r2SCAN gives Cu3Pt4 (I4/mmm, no. 139) an atomic volume of 14 Å3/atom. PBEsol gives Cu4Pd4Mn (I4/mmm, no. 139) an atomic volume of 13 Å3/atom. PBEsol predicts that ordered In1.5Ga0.5SbBi (C2, no. 5) has an atomic volume of 34 Å3/atom. r2SCAN predicts that Zr2ZnN (Cmcm) has an atomic volume of 16 Å3/atom. SevenNet-l3i5 (machine-learned potential) predicts that Co7Rh3 (Amm2, no. 38) has an atomic volume of 12 Å3/atom. r2SCAN gives Zn2AlNO2 (Cmc21) an atomic volume of 11 Å3/atom. BEEF-vdW predicts that LaFeCoB2 (I-4m2) has an atomic volume of 14 Å3/atom. PBEsol gives Cu3FeSc4 (Pmmm, no. 47) an atomic volume of 16 Å3/atom. PBEsol gives ordered Sr0.5Ca0.5TiO3 (I-42m, no. 121) an atomic volume of 11 Å3/atom. r2SCAN predicts that Ca4CuNi3Si8 (C2/m) has an atomic volume of 17 Å3/atom. r2SCAN gives Mg2ZnS2Se (Cmc21) an atomic volume of 23 Å3/atom. PET-OMat-S+D3(BJ) (machine-learned potential) gives KInSbH (R3m) an atomic volume of 28 Å3/atom. HSE06 gives ordered CuNiZn2Si0.5Ge0.5 (P2/m, no. 10) an atomic volume of 14 Å3/atom. r2SCAN predicts that Pb2HgBr4 (C2/m, no. 12) has an atomic volume of 39 Å3/atom. r2SCAN gives LaBaSiGe (Cmc21, no. 36) an atomic volume of 30 Å3/atom. r2SCAN predicts that Sn2Pd4Ca3 (C2/m, no. 12) has an atomic volume of 23 Å3/atom. BEEF-vdW predicts that SnMgCs2 (Cmcm, no. 63) has an atomic volume of 51 Å3/atom. PET-OMat-S (machine-learned potential) predicts that Sr4Mg4GaSn3 (Pm) has an atomic volume of 29 Å3/atom. PBEsol gives AlRh3 (I4/mmm, no. 139) an atomic volume of 13 Å3/atom. EAM (force field) predicts that AlW (Fd-3m, no. 227) has an atomic volume of 17 Å3/atom. MACE-MPA-0+D3(BJ) (machine-learned potential) gives Sr2Ba2SO3 (I4/mmm, no. 139) an atomic volume of 23 Å3/atom. PBEsol predicts that Cd2IrSr2 (C2/m, no. 12) has an atomic volume of 27 Å3/atom. HSE06 predicts that Sc2ZrTaNi8Ga4 (Imm2) has an atomic volume of 14 Å3/atom. PBEsol gives ordered In0.6Al0.3Ga0.1P0.2As0.8 (C2, no. 5) an atomic volume of 25 Å3/atom. PBEsol predicts that Pt3NiSr2Si4 (P-4m2, no. 115) has an atomic volume of 18 Å3/atom. SevenNet-l3i5+D3(BJ) (machine-learned potential) gives Ga4CdP4Se (Cm, no. 8) an atomic volume of 22 Å3/atom. PBEsol predicts that ordered FeIn0.25Al0.75 (Pmmm, no. 47) has an atomic volume of 12 Å3/atom. PBEsol predicts that AlLaGe2 (P-3m1, no. 164) has an atomic volume of 22 Å3/atom. SevenNet-l3i5 (machine-learned potential) gives Y3LuW4N12 (C2) an atomic volume of 16 Å3/atom. r2SCAN predicts that Mg2SbAsTe4Br2 (Cm, no. 8) has an atomic volume of 31 Å3/atom. PBEsol gives Pt3Ti3Ta2 (Cmmm, no. 65) an atomic volume of 16 Å3/atom. rVV10 predicts that TaMo3Se8 (Pm) has an atomic volume of 22 Å3/atom.